Calculated properties

an extra Ir atom in organosilicate glass (SiCOH) with CH2 as a quarter of its bridges, mean over cells' lowest sites | HSE06 on r2SCAN geometries (remark: not checked against measurements; the glass is a bond-switching model) | ε(+/0) − E_v 2.76 eV | ε(0/-) − E_v 3.79 eV
silicon carbodiimide nitride (space group Aea2, #41), niobium-for-carbon substitution (Nb(C)) | DD-RSH-CAM (remark: less sure for a partly filled d or f shell; an unsure finite-size correction; the carriers may be the host's own; a charge may not be stable; this method missed its lab check) | ε(3-/5-) − E_v 7.12 eV | E_c − ε(3-/5-) 0.34 eV
ordered In0.25Al0.75As (space group P-43m, #215), rhodium-for-indium substitution (Rh(In)), an ordered alloy | r2SCAN with HSE06 band edges (remark: less sure for a partly filled d or f shell; a charge may not be stable) | ε(2+/+) − E_v 0.20 eV | E_c − ε(2+/+) 1.95 eV | ε(-/2-) − E_v 2.10 eV | E_c − ε(-/2-) 0.05 eV
zircon-type hafnium silicate, nickel-for-hafnium substitution (Ni(Hf)), net spin 3 μB at charge -1 and 2 μB at charge -2 | hybrid DFT (HSE06) | ε(-/2-) − E_v 1.65 eV | E_c − ε(-/2-) 5.60 eV
α-quartz SiO2 (space group P3221), Mg on Si's site next to interstitial Li, net spin 2 μB at charge +1 and 1 μB at charge 0 | DD-r2SCAN (remark: the spin is unsure) | ε(+/0) − E_v 2.93 eV | E_c − ε(+/0) 7.65 eV
wurtzite GaN (space group P63mc), Li on Ga's site next to interstitial H, in its lowest form at each charge | hybrid DFT (HSE06) (remark: not checked against measurements) | ε(0/-) − E_v 0.59 eV | dε(0/-1)/dP, referenced to the VBM -7 meV/GPa | linear pressure coefficient of E_CBM − ε(0/-1) 46 meV/GPa
4H-silicon carbide, carbon–carbon defect pair (C(i)–C(i)), net spin 1 μB at charge +1 and 0 μB at charge 0 | hybrid DFT (HSE06) | ε(+/0) − E_v 0.73 eV | E_c − ε(+/0) 2.41 eV
alpha-quartz GeO2, Gd on Ge's site | DD-RSH-CAM (remark: the carriers may be the host's own; a charge may not be stable; the host's gap may be too wide; this method missed its lab check; 4f levels left out) | ε(3+/2+) − E_v 2.31 eV | E_c − ε(3+/2+) 6.07 eV
indium gallium zinc oxide (space group R3m, #160), platinum in an interstitial position (Pt(i)) | DD-RSH-CAM (remark: a lower state may be missing; spin-orbit coupling matters here, and is left out; less sure for a partly filled d or f shell; the host's gap may be too wide; this method missed its lab check) | ε(2+/0) − E_v 3.62 eV | E_c − ε(2+/0) 0.87 eV
HfZrO4 (space group Pc), Mg on Hf's site next to Ta on Hf's site, an ordered alloy, in its lowest form at each charge | DFT (r2SCAN) (remark: its two charges lie on unlike sites or axes; not checked against measurements) | ε(-/2-) − E_v 4.25 eV | dε(-1/-2)/dP, referenced to the VBM 16 meV/GPa | linear pressure coefficient of E_CBM − ε(-1/-2) -3 meV/GPa
boron carbide (space group Cm, #8), palladium in an interstitial position (Pd(i)) | r2SCAN with HSE06 band edges (remark: a lower state may be missing; less sure for a partly filled d or f shell; the host's gap may be too narrow) | ε(+/0) − E_v 0.85 eV | E_c − ε(+/0) 2.95 eV | ε(0/2-) − E_v 3.36 eV | E_c − ε(0/2-) 0.44 eV
zirconium silicate (space group I4_1/amd, #141), nitrogen-for-oxygen substitution (N(O)), net spin 1 μB at charge 0 and 0 μB at charge -1 | HISS (remark: this method missed its lab check) | ε(0/-) − E_v 3.24 eV | E_c − ε(0/-) 4.18 eV
zinc-blende GaP (space group F-43m), interstitial Pt | hybrid DFT (HSE06) (remark: a lower state may be missing; spin-orbit coupling matters here, and is left out; less sure for a partly filled d or f shell; a charge may not be stable; this method missed its lab check) | ε(2+/+) − E_v 0.04 eV | E_c − ε(2+/+) 2.22 eV
α-Al2O3 (space group R-3c), C on Al's site next to Si on Al's site, in its lowest form at each charge | hybrid DFT (HSE06) (remark: not checked against measurements) | ε(+/0) − E_v 4.74 eV | dε(+1/0)/dP, referenced to the VBM 6 meV/GPa | linear pressure coefficient of E_CBM − ε(+1/0) 45 meV/GPa
rhombohedral barium titanate (space group R3m, #160), molybdenum-for-barium substitution (Mo(Ba)) | DD-RSH-CAM (remark: less sure for a partly filled d or f shell; a charge may not be stable) | ε(3+/2+) − E_v 2.95 eV | E_c − ε(3+/2+) 2.24 eV
added cobalt atom in amorphous silicon oxycarbide with 9% C and no H, mean over cells' lowest sites | DD-PBE0 on r2SCAN geometries (remark: not checked against measurements; the glass is a bond-switching model; this method may prefer other sites) | ε(+/0) − E_v 4.15 eV | ε(0/-) − E_v 5.59 eV